Computed values

## triclinic BaGa₂SiSe₆ (P1), wavelength: 2090
crystal optics for second-harmonic generation (r²SCAN's bands, shifted to HSE06's gap) results
spatial walk-off in the optimum phase-matching direction for SHG of 2090 nm light: 1.4 °
birefringence Δn at 2090 nm: 0.078
shortest phase-matched second-harmonic wavelength: 676 nm